Computed values

According to transition-state theory on r2SCAN+rVV10, the reaction O-[C3H9Si]* + Hf(OiPr)4 → O-Hf(OiPr)3* + [C3H9Si]OiPr (Hf(OiPr)4 = tetraisopropoxohafnium) at a full inhibitor layer of (dimethylamino)trimethylsilane (bound by SiMe3(NMe2) + H* → SiC3H9* + C2H7N; 2.5 per nm²), less one molecule per cell, on a-HfO₂ with a surface OH coverage of 6.7 per nm² (cell footprint 1.19 nm², gas pressure set to 10 Pa) (remark: not checked against measurements; an upper limit; one patch of a glass that a learned potential made; with estimated vibrations) has a log10 of the net rate per site in s⁻¹, ignoring competing reactions (150 °C) of 4.1, a log10 of the net rate per site in s⁻¹, ignoring competing reactions (250 °C) of 4.1 and a log10 of the net rate per site in s⁻¹, ignoring competing reactions (350 °C) of 4.0.